Calculated properties

1. TaMo3Se7Te (#156): LDA (remark: doubtful: it includes the strain energy of another functional's geometry) ΔE_f -0.7 eV per atom
2. YAg2In2 (#139): revTPSS ΔE_f -0.2 eV per atom
3. Ta2Fe3Al (#123): r2SCAN ΔE_f -0.1 eV per atom
4. C3H12AlN (#160): r2SCAN+rVV10 ΔE_f -0.1 eV per atom
5. Cu4CoAl5 (#123): RPA@PBEsol (remark: doubtful: it includes the strain energy of another functional's geometry) ΔE_f -0.2 eV per atom
6. Au4Ag3CdIn (#2), P-1-ordered, unlike-pair fraction 67%: r2SCAN ΔE_f -0.1 eV per atom
7. TiPtO4 (#44): SevenNet-l3i5 (machine-learned potential) ΔE_f -1.7 eV per atom
8. TaWAl6 (C2/m): revTPSS (remark: doubtful: it includes the strain energy of another functional's geometry) ΔE_f -0.2 eV per atom
9. LaCoBi2 (#129): MACE-MPA-0 (machine-learned potential) ΔE_f -0.4 eV per atom
10. C5H5NO3 (P-1): optPBE-vdW (remark: doubtful: it includes the strain energy of another functional's geometry) ΔE_f -0.4 eV per atom
11. TaRuCu2 (#59): PBEsol ΔE_f -0.1 eV per atom
12. NaFeO2 (#13): PBEsol ΔE_f -1.4 eV per atom [measured: NaFeO2 (phase not stated): formation enthalpy = -706.1 kJ/mol (298.15 K)]
13. Co4Ni3Cu (#10): vdW-DF2 (remark: doubtful: it includes the strain energy of another functional's geometry) ΔE_f 0.1 eV per atom
14. Ti4NbN5 (#139): SCAN+rVV10 (remark: doubtful: it includes the strain energy of another functional's geometry) ΔE_f -1.9 eV per atom
15. In6Al2P3As5 (R3m): PET-OMat-S (machine-learned potential) ΔE_f -0.3 eV per atom
16. Y3SiC (#221): PBEsol ΔE_f -0.5 eV per atom
17. FeSiO3 (Pmma): r2SCAN+rVV10 ΔE_f -2.3 eV per atom [measured: FeSiO3 (phase not stated): formation enthalpy = -276 kcal/mol (298 K)]
18. YNiAl4Ga2 (#166): PET-OMat-S (machine-learned potential) ΔE_f -0.4 eV per atom
19. MgSc5Cu3Ni3 (Imm2): PET-OMat-S (machine-learned potential) ΔE_f -0.4 eV per atom
20. ScNbZr2Ti4As4 (#38): PBEsol ΔE_f -1.0 eV per atom
21. Ba2ScAuS6 (#225): LDA (remark: doubtful: it includes the strain energy of another functional's geometry) ΔE_f -1.2 eV per atom
22. In5P2Sb3 (#44): r2SCAN+D4 (remark: doubtful: it includes the strain energy of another functional's geometry) ΔE_f -0.2 eV per atom
23. CaLaCo2Si4 (#38): PET-OMat-S (machine-learned potential) ΔE_f -0.6 eV per atom
24. HfGeS4 (#88): vdW-DF-C09 (remark: doubtful: it includes the strain energy of another functional's geometry) ΔE_f -1.0 eV per atom